Computed values

With PET-OMat-S (machine-learned potential), we obtain for neutral V(Cs) in InAgCs₂Cl₆ double perovskite in Fm3̄m (30-atom supercell, elemental reference states) a formation energy E_f of 4.77 eV.
Calculations on neutral V(Ni) in NiCo₂Si₆ in P3̄m1 (36-atom supercell, elemental reference states) with PET-OMat-S (machine-learned potential) yield a formation energy E_f of 2.44 eV.
Calculations on neutral V(Ge) (site 2 of 6) in Ge₆SeTe₅ in Cm (36-atom supercell, elemental reference states) with DFT-PBEsol yield a formation energy E_f of 0.50 eV.
With PBE+D3(BJ), we obtain for a neutral H vacancy in a sheet of LiOH (24-atom cell, from the pure elements) a formation energy E_f of 2.92 eV.
With DFT-PBEsol, we obtain for neutral Zr(Ti) in ordered Zr₀.₅Ti₀.₅N in R3̄m (28-atom supercell, elemental reference states) a formation energy E_f of 0.12 eV.
With DFT-PBE, we obtain for neutral V(Si) (site 2 of 4) in Sn₂Si₄C₃Ge₃ in P3m1 (36-atom supercell, elemental reference states) (remark: doubtful: it includes the strain energy of another functional's geometry) a formation energy E_f of 1.13 eV.
With PET-OMAD-S (machine-learned potential), we obtain for neutral Re(Mo) in ReMo in R3̄m (molybdenum-rich, 32 atoms/cell) a formation energy E_f of -0.80 eV.
Calculations on neutral Si(Cu) in CoCu₂SiS₄ in I4̄2m (32-atom supercell, elemental reference states) with DFT-PBE (remark: not the ground state) yield a formation energy E_f of 1.47 eV.
Calculations on neutral V(Mo) (next to 6 Se) in MoSSe in P6̄m2 (24-atom supercell, elemental reference states) with optB88-vdW (remark: doubtful: it includes the strain energy of another functional's geometry) yield a formation energy E_f of 4.64 eV.
With PET-OMat-S (machine-learned potential), we obtain for neutral Ti(Ta) in Ti₃TaSi₄ in Pmmm (32-atom supercell, elemental reference states) a formation energy E_f of -0.61 eV.
With DFT-PBEsol, we obtain for neutral P(Al) (site 2 of 6) in Al₆P₄AsSb in Cm (36-atom supercell, elemental reference states) a formation energy E_f of 2.69 eV.
With DFT-PBEsol, we obtain for neutral V(Ta) (site 1 of 2) in TiTa₃C₄ in Cmmm (32-atom supercell, elemental reference states) a formation energy E_f of 5.27 eV.
Calculations on a neutral Se vacancy (site 1 of 3) in TiSn2Se6 in P-3m1 (36-atom cell, from the pure elements) with MACE-MPA-0 (machine-learned potential) (remark: doubtful: it includes the strain energy of another functional's geometry) yield a formation energy E_f of 0.91 eV.
With DFT-PBEsol, we obtain for neutral Ca(Zn) in Zn₂CaP₂ in P3̄m1 (30-atom supercell, elemental reference states) a formation energy E_f of -0.15 eV.
Calculations on neutral Oᵢ in ordered Hf₀.₅Zr₀.₅O₂ in I4₁/a (24-atom supercell, elemental reference states) with DFT-PBEsol yield a formation energy E_f of 1.96 eV.
Calculations on neutral V(Al) (site 2 of 7) in Al₇AsSb₆ in R3m (42-atom supercell, elemental reference states) with DFT (LDA) (remark: doubtful: it includes the strain energy of another functional's geometry) yield a formation energy E_f of 3.49 eV.